Calculated properties

Compound  Space group  Method  Result
NaUI<sub>4</sub>Cl<sub>2</sub>  C2, no. 5  r2SCAN+U  unsigned on-site spin magnetic moment (U, w/ SOC) 1.22 μ_B
SrUP<sub>2</sub>S<sub>8</sub>  P4<sub>2</sub>/mbc, no. 135  r2SCAN+rVV10  unsigned on-site spin magnetic moment (U, w/ SOC) 1.80 μ_B; total m<sub>s</sub> (with SOC) 1.88 μB per formula unit
Cs<sub>2</sub>Pa<sub>2</sub>S<sub>5</sub>  Cmce, no. 64  r2SCAN+rVV10  unsigned on-site spin magnetic moment (Pa, w/ SOC) 0.71 μ_B; total m<sub>s</sub> (with SOC) 1.84 μB per formula unit
La<sub>2</sub>FeIr<sub>4</sub>P<sub>3</sub>  P-4m2, no. 115  r²SCAN  unsigned on-site spin magnetic moment (Fe, w/ SOC) 2.81 μ_B
K<sub>2</sub>PbNiO<sub>4</sub>  C2, no. 5  r2SCAN+U  unsigned on-site spin magnetic moment (Ni, w/ SOC) 1.62 μ_B; total m<sub>s</sub> (with SOC) 2.00 μB per formula unit
PuICl  C2/m, no. 12  r2SCAN+rVV10  unsigned on-site spin magnetic moment (Pu, w/ SOC) 4.99 μ_B; total m<sub>s</sub> (with SOC) 5.86 μB per formula unit
PaU3S4  R-3m  r²SCAN  unsigned on-site spin magnetic moment (Pa, w/ SOC) 0.63 μ_B; unsigned on-site spin magnetic moment (U, w/ SOC) 2.05 μ_B; total m<sub>s</sub> (with SOC) 8.38 μB per formula unit
LiYPaSe<sub>4</sub>  Imma, no. 74  r2SCAN+rVV10  unsigned on-site spin magnetic moment (Pa, w/ SOC) 0.88 μ_B
YbAl<sub>2</sub>C<sub>2</sub>  P-3m1, no. 164  r²SCAN  unsigned on-site spin magnetic moment (Yb, w/ SOC) 0.15 μ_B; total m<sub>s</sub> (with SOC) 0.12 μB per formula unit
PdSb<sub>2</sub>O<sub>6</sub>  P321, no. 150  r²SCAN  unsigned on-site spin magnetic moment (Pd, w/ SOC) 1.23 μ_B
TiRhIrGa  F-43m, no. 216  r²SCAN  unsigned on-site spin magnetic moment (Rh, w/ SOC) 0.48 μ_B; unsigned on-site spin magnetic moment (Ir, w/ SOC) 0.24 μ_B; total m<sub>s</sub> (with SOC) 0.87 μB per formula unit
LiTlRuCl6  P312  r2SCAN+rVV10  unsigned on-site spin magnetic moment (Ru, w/ SOC) 1.26 μ_B